Simulation summary

Zr2NiGa3 in P2/m was studied in r²SCAN, where its net magnetic moment μ equals 0.00 μ_B/atom.

Within the study of a defect in DD-RSH-CAM (with r2SCAN+rVV10's lattice and size correction), V on C's site in C6H12O in Pc is found to have a DD-RSH-CAM donor transition level below the conduction band minimum of 6.86 eV, an EA − E_VBM of the defect (DD-RSH-CAM) of 5.82 eV and a depth of the deepest CTL from the closest band edge (DD-RSH-CAM functional) of 4.04 eV.

Within r²SCAN, a Mg1 Pd5 Sb1(102) slab in P4/mmm is found to have an E_surf of 1.44 J/m^2.

Cs2TeO2F4 in C2/m was studied in r2SCAN+rVV10, where its net magnetic moment μ equals 0.00 μ_B/atom.

Bi1 Ho4 S2 in Cmcm was studied in r²SCAN, where its elongation of the Wulff shape equals 1.1, its flatness of the crystal's equilibrium form equals 1.06, its Wulff area fraction of the main facet family equals 52 %, its area-weighted mean surface energy from the Wulff construction equals 0.88 J/m^2, its formation energy of a 5-nanometer particle equals -1.427 eV atom⁻¹ and its Wulff crystal sphericity equals 0.89.

Within r²SCAN, Mo1 Zr5 in C2/m is found to have a ΔHf of 0.03 eV atom⁻¹.

a Ge1 O9 V3(100) slab in P4/ncc (on: cation) was studied in r2SCAN+U, where its H2O adsorption energy at a metal or metalloid cation site equals -1.03 eV, its NH3 adsorption energy at a metal or metalloid cation site equals -1.39 eV and its cation-site adsorption energy of H2O relative to that of NH3 equals 0.37 eV.

an Al2 B8 Ba4 Br3 Na1 O18(100) slab in P42nm was studied in r²SCAN, where its E_surf equals 0.84 J/m^2.